O6 Pd1 V2 [P-1] was studied in r2SCAN+U, where its shear modulus equals 45 GPa and its Young's modulus equals 113 GPa. Within r²SCAN, Cd3 Ho1 Pb1 [Cmmm] is found to have a density of 9.89 g/cm³, an energy above competing phases of 9 meV/atom and a states at Fermi level of 0.35 per eV per atom. Cu1 P1 Zr4 [P4/mcc] (gap: HSE06, wavelength: 193, period: 100, width: 30, height: 150) was studied in Meep, on PBEsol, where its wire-grid extinction ratio at 193 nm equals 20.2 dB and its wire-grid transmittance at 193 nm equals 30 %. Cu3 P1 S2 Te2 [Pmn2_1] was studied in r²SCAN (remark: without scattering by electrons), where its lattice thermal conductivity along a at 300 K by the Boltzmann equation in r2SCAN equals 1.41 W/(m K), its lattice thermal conductivity along b at 300 K by the Boltzmann equation in r2SCAN equals 1.27 W/(m K), its lattice thermal conductivity along c at 300 K by the Boltzmann equation in r2SCAN equals 1.45 W/(m K), its mean lattice thermal conductivity with one isotope of each element at 300 K by the Boltzmann equation in r2SCAN equals 1.38 W/(m K) and its lattice thermal conductivity in its best direction at 300 K by the Boltzmann equation in r2SCAN equals 1.45 W/(m K).